## MoReSe4 [P-6m2]
PBE+D3(BJ) results
enthalpy of formation: -0.39 eV/atom

## Ca2ZnO3 [P-6m2]
SevenNet-0 (machine-learned potential) results
enthalpy of formation: -2.35 eV/atom

## GaAlNP [P3m1]
PBE results
enthalpy of formation: -0.42 eV/atom

## TaMoB2 [R-3m]
PBE results
enthalpy of formation: -0.46 eV/atom

## Ta2Se5 [Pmm2]
PBEsol results
enthalpy of formation: -0.35 eV/atom

## ZrSn3Se5Te3 [P3m1]
PET-OMAD-S (machine-learned potential) results
remark: doubtful: it includes the strain energy of another functional's geometry
enthalpy of formation: -0.48 eV/atom

## Sn2PbSeTe2 [P2_1/m]
PBE results
enthalpy of formation: -0.37 eV/atom

## SmMo2Fe10 [Immm]
PBE results
enthalpy of formation: 0.01 eV/atom

## AlB2Sb3 [Amm2]
LDA results
remark: doubtful: it includes the strain energy of another functional's geometry
enthalpy of formation: 0.83 eV/atom

## CuZnH4 [Cmmm]
PBE results
enthalpy of formation: 0.31 eV/atom

## VSnHfSe6 [P3m1]
r2SCAN results
remark: doubtful: it includes the strain energy of another functional's geometry
enthalpy of formation: -0.89 eV/atom

## calcium hydride bromide [P6_3/mmc]
PBE results
enthalpy of formation: -1.31 eV/atom

## SnWS2Se2 [P3m1]
rVV10 results
enthalpy of formation: -0.31 eV/atom

## Nb4CN3 [Pmm2]
PBE results
enthalpy of formation: -1.01 eV/atom

## Au2AlSn [P-6m2]
SCAN results
remark: doubtful: it includes the strain energy of another functional's geometry
enthalpy of formation: -0.37 eV/atom

## NaLaBi [I4/mmm]
MACE-MPA-0 (machine-learned potential) results
enthalpy of formation: -0.50 eV/atom

## Li2PbPSb [P4mm]
PBEsol results
enthalpy of formation: -0.14 eV/atom

## W2Mo2Te5SSe2 [Cm]
optB88-vdW results
remark: doubtful: it includes the strain energy of another functional's geometry
enthalpy of formation: -0.28 eV/atom

## BaCaH4 [Pmn2_1]
PBEsol results
enthalpy of formation: -0.54 eV/atom

## In3GaTe2Se2 [P3m1]
r2SCAN+D3(BJ) results
remark: doubtful: it includes the strain energy of another functional's geometry
enthalpy of formation: -0.53 eV/atom

## RuVO4 [Cmmm]
BLYP results
enthalpy of formation: -1.85 eV/atom

## Cd4Te3S [Cm]
r2SCAN results
enthalpy of formation: -0.59 eV/atom

## cadmium hafnate [R3c]
SevenNet-0+D3(BJ) (machine-learned potential) results
enthalpy of formation: -2.62 eV/atom

## Li3Ag2MnF8 [Cm]
PBE+U results
enthalpy of formation: -2.49 eV/atom

## Mn2SeTe [P2/m]
r2SCAN results
enthalpy of formation: -0.68 eV/atom

## chromium niobate [Cmmm]
r2SCAN results
remark: doubtful: it includes the strain energy of another functional's geometry
enthalpy of formation: -2.60 eV/atom

## CoAuSi2As2 [R3m]
SevenNet-l3i5 (machine-learned potential) results
remark: doubtful: it relaxed to a cell whose proportions differ from the given one's by over 8%
enthalpy of formation: -0.15 eV/atom

## Ga5Sb4Bi [I-4m2]
PBE results
enthalpy of formation: -0.12 eV/atom

## CoPdNi2Si2Ge2 [Pm]
LDA results
remark: doubtful: it includes the strain energy of another functional's geometry
enthalpy of formation: -0.49 eV/atom

## In8P7As [Cm]
PBEsol results
enthalpy of formation: -0.10 eV/atom

## Ti2TaMoSi4 [Pmm2]
SevenNet-l3i5 (machine-learned potential) results
enthalpy of formation: -0.47 eV/atom

## Hf2Ti5N7 [C2/m], C2/m ordered phase, 52% dissimilar pairs
r2SCAN+rVV10 results
remark: doubtful: it includes the strain energy of another functional's geometry
enthalpy of formation: -2.03 eV/atom